compound & symmetry & case & method & remark & result \\
\hline
cubic ordered Mg0.125Zn0.875Se & F-43m, #216 & Hf on the Zn site, alloy with ordered site occupancy, 4b crystallographic site with 4 adjacent selenium atoms, 2.47 Å away on average & HSE & a lower state may be missing & PL FWHM (300 K, hole capture, initial charge +1) 0.30 eV \\
tetragonal ordered In0.5Al0.5P & P-4m2, #115 & Ru at an interstitial site & DD-RSH-CAM & a lower state may be missing; this method missed its lab check on levels & free-to-bound emission linewidth at room temperature (electron capture in charge state +1) 0.31 eV \\
tetragonal ordered Ga0.5Al0.5Sb & P-4m2, #115 & Mo at an interstitial site, chemically ordered alloy & HSE & a lower state may be missing; this method missed its lab check on levels & free-to-bound emission linewidth at room temperature (electron capture in charge state +1) 0.17 eV \\